First-principles data

Co3Zn in P-6m2 by MACE-MPA-0 (machine-learned potential) => lowest ω_opt(Γ) (< 0 if imaginary) 92.33 cm^-1
CaSc2ZrO6 in R3, at 2.5 GPa by r2SCAN+D3(BJ) => calculated band gap 5.0 eV
CsNdS2 in R-3m by r2SCAN0 => net spin moment 0.8 μB per atom
Ga2AlNP2 in P3m1, +1% biaxial strain in the (0001) plane by r2SCAN => cell volume per atom 17 Å3/atom
W3Ge4 in I4/mmm by r2SCAN => enthalpy of formation 0.1 eV atom⁻¹
CdHg5Se2Te4 in Cm by r2SCAN+D3(BJ) => calculated band gap 0.0 eV
LiMgZn3Al in R3m by MACE-MPA-0 (machine-learned potential) => max. Γ phonon freq. (computed cell) 316.2 cm^-1, E_mix (ref. Mg2Zn3Al and Li2Zn3Al, both R-3m) -21.93 meV atom⁻¹
PbSi3CGe3 in Amm2 by v2-sregTM => DOS near EF (about ±0.2 eV) 0.256 states/eV per atom
InAl3P2Sb2 in Cm, on the lattice of GaAl3P2Sb2 by r2SCAN (remark: without LO-TO splitting) => ω_max(Γ) 457 cm^-1
BaWS4 in I41/a by r2SCAN => cell volume per atom 29 Å3/atom
TiMoPt6 in P4/mmm by HISS => calculated band gap 0.0 eV
In2Al in I4/mcm by HSE06 => cell volume per atom 24 Å3/atom